formula	system	functional	remark	quadrupole coupling C_Q of ¹⁷O [MHz]	field-gradient asymmetry η
InGaZnO4 (amorphous, quench rate = 3 K/ps)	O atom (bonded to 4 In; 2.65 Å from the defect) at an O vacancy holding one H (charge -1; as H on metal; the missing O was bonded to 2 In and 1 Zn; nearest metals Zn at 1.4 Å, Ga at 1.5 Å, In at 2.4 Å, Zn at 2.9 Å and Zn at 3.5 Å)	r2SCAN	such values missed their lab check; a learned potential made the glass; metals trap two of the electrons, and in HSE06 such forms are almost never as stable as charge +1	-2.33	0.87